DFT results

Within r2SCAN + a Boltzmann size-effect model, Ti2SnC MAX phase in P63/mmc ((11-20) top surface, current along [1-100], single crystal with fully diffuse surfaces) (remark: not checked against measurements; its bulk resistivity comes from a calculation that missed its lab check) is found to have an electrical resistivity as a 5 nm thin film at 295 K of 21.6 μΩ-cm, an electrical resistivity as a 10 nm thin film at 295 K of 16.6 μΩ-cm and an electrical resistivity as a 20 nm thin film at 295 K of 13.7 μΩ-cm.
Within r2SCAN+SOC + a Boltzmann size-effect model, tetragonal Be2 Ta3 in P4/mbm (monocrystalline, zero surface specularity, mean over crystallographic orientations) (remark: not checked against measurements; its bulk resistivity comes from a calculation that missed its lab check; the phonons aren't converged) is found to have an electrical resistivity as a 5 nm thin film at 295 K of 47.1 μΩ-cm, an electrical resistivity as a 10 nm thin film at 295 K of 41.8 μΩ-cm, an electrical resistivity as a 20 nm thin film at 295 K of 39.3 μΩ-cm and an electrical resistivity as a 50 nm thin film at 295 K of 37.9 μΩ-cm.